Within HSE06 + SOC, the interface of In0.0625Al0.3125Ga0.625As with InAlAs (In fraction 0.3125), strained to InP (110) is found to have a conduction band offset ΔEc (positive if lower in In0.0625Al0.3125Ga0.625As) of 0.419 eV, a valence band offset ΔEv (positive if lower in In0.3125Al0.6875As) of 0.281 eV, a calculated bandgap of In0.0625Al0.3125Ga0.625As of 0.933 eV and a calculated bandgap of In0.3125Al0.6875As of 1.633 eV.